Simulation summary

Calculations on the reaction O-H* + Ru(EtCp)2 → O-Ru(EtCp)* + EtCpH (Ru(EtCp)2 = bis(ethylcyclopentadienyl)ruthenium) at a full inhibitor layer of octylphosphonic acid (bound by OctPO3H2 + OH* → PC8H18O3* + H2O; 4.1 per nm²), less one molecule per cell, on a-SiO₂ slab with 4.1 surface OH per nm² (1.45 nm² supercell, gas pressure 10 Pa) with transition-state theory on ωB97M-V//r2SCAN+rVV10 (remark: not checked against measurements; from a constrained structure, not a true saddle; one patch of a glass that a learned potential made; the reference layer relaxed to a lower form; the slab has a lower form; with estimated vibrations) yield a log10 of the first-order rate constant for reaction of the adsorbed species, in s⁻¹, at 250 °C of -23.0.
Calculations on the reaction HfCl4 → HfCl3* + Cl* at a full inhibitor layer of 1,2,4-triazole (bound by triazole + OH* → C2H2N3* + H2O; 4.2 per nm²) on a-HfO₂ slab with 6.7 surface OH per nm² (1.19 nm² supercell, gas pressure 10 Pa) with transition-state theory on rev-vdW-DF2//r2SCAN+rVV10 (remark: not checked against measurements; one patch of a glass that a learned potential made; with estimated vibrations) yield a log10 of the first-order rate constant for reaction of the adsorbed species, in s⁻¹, at 250 °C of -10.4.
With transition-state theory on optB88-vdW//r2SCAN+rVV10, we obtain for the reaction [C3H4F3S]* + MoCl5 → Cl* + [C3H4F3S]MoCl4 at a full inhibitor layer of CF3C2H4SH (bound by CF3C2H4SH → C3H4SF3* + ½ H2; 6.1 per nm²) on bare W(110) (1.48 nm² cell, gas at 10 Pa) (remark: not checked against measurements; from a constrained structure, not a true saddle; the top may be a constrained point on the way into the layer; with estimated vibrations) a log10 of the first-order rate constant for reaction of the adsorbed species, in s⁻¹, at 400 °C of -35.1.
With transition-state theory on rev-vdW-DF2//r2SCAN+rVV10, we obtain for the reaction Ru(tmm)(CO)3 → Ru(tmm)(CO)2* + CO* (Ru(tmm)(CO)3 = tricarbonyl(trimethylenemethane)ruthenium) at a full inhibitor layer of methanesulfonic acid (bound by MeSO3H → CH3SO3* + ½ H2; 5.4 per nm²), less one molecule per cell, on Cu(111) (clean surface) (1.48 nm² supercell, gas pressure 10 Pa) (remark: not checked against measurements; from a constrained structure, not a true saddle; the inhibitors move aside, over an unknown barrier; the reference layer relaxed to a lower form; with estimated vibrations) a log10 of the first-order rate constant for reaction of the adsorbed species, in s⁻¹, at 250 °C of -8.6.
Calculations on the reaction [C2H5O]* + Ru(EtCp)(dmpd) → dmpd* + [C2H5O]Ru(EtCp) (Ru(EtCp)(dmpd) = (2,4-dimethylpentadienyl)(ethylcyclopentadienyl)ruthenium) at a full inhibitor layer of ethanol (bound by EtOH → C2H5O* + ½ H2; 5.7 per nm²), less one molecule per cell, on Ru(0001) (clean surface) (1.57 nm² supercell, gas pressure 10 Pa) with transition-state theory on rev-vdW-DF2//r2SCAN+rVV10 (remark: not checked against measurements; from a constrained structure, not a true saddle; with estimated vibrations) yield a log10 of the first-order rate constant for reaction of the adsorbed species, in s⁻¹, at 250 °C of -18.5.
Calculations on the reaction [C3H4F3S]* + MoCl5 → Cl* + [C3H4F3S]MoCl4 at a full inhibitor layer of CF3C2H4SH (bound by CF3C2H4SH → C3H4SF3* + ½ H2; 5.6 per nm²), less one molecule per cell, on pristine TiN(100) (1.78 nm² supercell, gas pressure 10 Pa) with transition-state theory on optB88-vdW//r2SCAN+rVV10 (remark: not checked against measurements; from a constrained structure, not a true saddle; its electronic state is in doubt; the top may be a constrained point on the way into the layer; with estimated vibrations) yield a log10 of the first-order rate constant for reaction of the adsorbed species, in s⁻¹, at 400 °C of 0.7.
Calculations on the reaction Mo(CO)6 → Mo(CO)5* + CO at a full inhibitor layer of octylphosphonic acid (bound by OctPO3H2 + NH2* → PC8H18O3* + NH3; 4.3 per nm²) on amorphous Si₃N₄ with surface densities of 4.3 NH₂ and 4.3 NH per nm² (1.16 nm² supercell, gas pressure 10 Pa) with transition-state theory on optB88-vdW//r2SCAN+rVV10 (remark: not checked against measurements; from a constrained structure, not a true saddle; its edge-sharing tetrahedra may be unusually reactive; one patch of a glass that a learned potential made; other bonds change too; the slab has a lower form; with estimated vibrations) yield a log10 of the first-order rate constant for reaction of the adsorbed species, in s⁻¹, at 250 °C of -73.3.